glassy InGaZnO4, O atom (bonded to 1 In, 1 Ga and 1 Zn; 2.22 Å from the defect) at interstitial H (charge -1; as a hydroxyl; nearest metals In at 2.5 Å, In at 2.5 Å, In at 2.6 Å, Zn at 2.9 Å and Ga at 3.1 Å) | LAK on r2SCAN geometries (remark: such values missed their lab check; a learned potential made the glass; metals trap two of the electrons, and in HSE06 such forms are almost never as stable as charge +1; includes a lasting rearrangement of the glass) | nuclear quadrupole coupling constant C_Q of ¹⁷O 4.19 MHz
NH adsorbed on Co/Si-terminated CoSi(100) | RPBE//rev-vdW-DF2 (remark: the same calculation in rev-vdW-DF2 missed its lab check) | formation energy ΔEf with respect to gaseous NH3 and H2 0.37 eV
bixbyite In2O3 [Ia-3], vacancy on the In sublattice (VIn), charge -2, spin 1/2, on the In site with 6 O at a mean 2.19 Å, about C1 symmetry, nucleus: O with 3 In at 2.09 to 2.15 Å, 3.04 Å from the atom with the most spin | r2SCAN on HSE06 geometries (remark: this charge is never the stable one) | nuclear quadrupole coupling constant of ¹⁷O 1.90 MHz | N↑ − N↓ in the atom's Voronoi cell 0.103 electrons
N diffusion toward the bulk at the W(110) surface, N coverage 1.8 atoms/nm², from the most stable surface site to the most stable subsurface site up to 2.15 Å deep | r2SCAN+rVV10 on rescaled rev-vdW-DF2 geometries | overall activation energy (no ZPE) 2.90 eV
clean Ge(100)-p(2×2) surface with asymmetric dimers, surface Ge atom (bonded to 3 Ge, and to Al of the adsorbate; 0.3 Å below the adsorbate-free surface's top heavy atom) beside reacted AlMe3 (split into C2H6Al (on Ge) and CH3 (on Ge)), adsorbed at an areal density of 0.78/nm² | r2SCAN+rVV10 (remark: other products may be lower) | shortest Ge–Ge bond length 2.46 Å | maximum bond distance r_max(Ge–Ge) 2.53 Å | germanium–aluminum bond distance to the adsorbate 2.44 Å
a-InGaZnO (In:Ga:Zn = 2:1:1), In atom (with a share of the trapped electrons; neighbours O at 2.11, 2.18, 2.20, 2.26 and 2.26 Å; nearest metal In at 2.87 Å; 1.86 Å from the defect) at an O vacancy (charge 0; the missing O was bonded to 3 In; nearest metals In at 1.7 Å, In at 1.9 Å, In at 2.3 Å, In at 3.1 Å and Ga at 3.3 Å) | r2SCAN ΔSCF (remark: not checked against measurements; a learned potential made the glass) | XPS chemical shift ΔEb of the In 3d level relative to its mean in the defect-free film -0.64 eV
SiClOH surface species on tetragonal MoSi2(110) with Mo and Si in the outermost layer | rev-vdW-DF2 (remark: this method missed its lab check) | E_f (vs. H2O(g), SiH4(g), HCl(g), H2(g)) -2.59 eV
SiN(CH3)2 on the mixed nickel/silicon-terminated NiSi (111) surface | rev-vdW-DF2 (remark: this method missed its lab check) | E_f (vs. CH4(g), NH3(g), SiH4(g), H2(g)) 0.28 eV
InAuLu [P-62m], structure optimized with r2SCAN | r2SCAN | ballistic-limit conductance per cross-sectional area, current crossing the (0001) plane 0.499 ×10¹⁵ S/m² | ballistic-limit conductance per cross-sectional area, current crossing the (10-10) plane 0.149 ×10¹⁵ S/m² | ballistic-limit conductance per cross-sectional area, current crossing the (11-20) plane 0.144 ×10¹⁵ S/m² | ballistic-limit conductance per cross-sectional area, current crossing the (10-11) plane 0.458 ×10¹⁵ S/m²
clean CoSi2(111) with the surface stacking sequence Si/Co/Si, N atom (bonded to O, and to 2 Si and Co of the surface) of intact adsorbed NO, adsorbed at an areal density of 0.91/nm² | RPBE ΔSCF on r2SCAN+rVV10 geometries (remark: not checked against measurements) | N 1s binding energy shift relative to N bonded to 3 H in gas-phase NH3, with the work function of the adsorbate-free surface added -1.52 eV
the reaction Ru(cyclo[CCHCHCHCHCH])* → Ru* + cyclo[CCHCHCHCHCH]* on Al-terminated RuAl(100) | optB88-vdW//rev-vdW-DF2 (remark: the same calculation in rev-vdW-DF2 missed its lab check; only an estimate, as no saddle converged) | intrinsic activation energy of the surface step, from the adsorbed reactant 0.69 eV
Mo(C6H6)(CO)* → Mo(C6H6)* + CO* on Mo(110) precovered with 8.0 O atoms/nm², cell cross-section 1.12 nm^2 | optB88-vdW//rev-vdW-DF2 (remark: this method puts whole depositions too far uphill; the layer rearranges into a higher form than its reference, and a lower one may exist) | energy of reaction with all species adsorbed separately 0.40 eV